Calculated properties

Calculations on ScAlO3 perovskite [Pnma] with HSE06's gap, shifted by Allen-Heine-Cardona theory (r2SCAN) and a learned potential's expansion (of a structure that only it relaxed) yield a band gap at 300 K using r2SCAN phonons of 5.81 eV.